Q: What does r2SCAN with semicore states give for an O atom (bonded to 1 In, 1 Ga and 1 Zn at 1.78 to 2.08 Å) in a-In–Ga–Zn–O with cation ratio In:Ga:Zn = 1:3:6 (defect-free quenched configuration #2) (remark: such values missed their lab check; a learned potential made the glass)?
A: The ¹⁷O quadrupole coupling C_Q (eQV_zz/h) is 5.30 MHz.

Task: estimate the ωB97M-V//ωB97X-D3(BJ) result for gaseous PtCl4 (name: platinum tetrachloride) (remark: not checked against measurements).
Answer: vertical ionisation energy (VIE) 10.83 eV, EA_v 5.23 eV, adiabatic electron affinity Eea 5.40 eV and negative-ion vertical detachment energy 5.53 eV